[r2SCAN] CaRu2O6 in P-31m, No. 162: net magnetization = 0.00 μB/atom
[r²SCAN+rVV10] K3SnBi2 in Cmcm, No. 63: net magnetization = 0.00 μB/atom
[r2SCAN] Sr5Ca4MgTe10 in P-1, No. 2: net magnetization = 0.00 μB/atom
[HSE06] Ta2O5 in C2/c, No. 15: net magnetization = 0.00 μB/atom
[r2SCAN] K2LiAsO4 in Pbca, No. 61: net magnetization = 0.00 μB/atom
[r2SCAN] KBa6Nb3O13 in P4mm: net magnetization = 0.00 μB/atom
[r2SCAN] Ti6GaSbH2 in P4/mmm, No. 123: net magnetization = 0.00 μB/atom
[r²SCANh] TlPaO3 in Pm-3m, No. 221: net magnetization = 0.00 μB/atom
[r2SCAN] PdAg6Sn4Si6As12 in I-43m, No. 217: net magnetization = 0.00 μB/atom
[rev-vdW-DF2] Rh3InBi2 in P63/mcm, No. 193: net magnetization = 0.00 μB/atom
[r²SCAN+rVV10] Li2BiSbSe4 in Imma, No. 74: net magnetization = 0.00 μB/atom
[HSE06] Ba2TaO4 in I4/mmm, No. 139: net magnetization = 0.00 μB/atom
[r²SCAN+rVV10] Cu2Se in P-1, No. 2: net magnetization = 0.00 μB/atom
[r2SCAN] Zn2Ga2O5 in Cm: net magnetization = 0.00 μB/atom
[PBEsol] Y4GaS3 in R-3m, No. 166: net magnetization = 0.00 μB/atom
[HSE06] CsGaGe28P4 in F-43m, No. 216: net magnetization = 0.00 μB/atom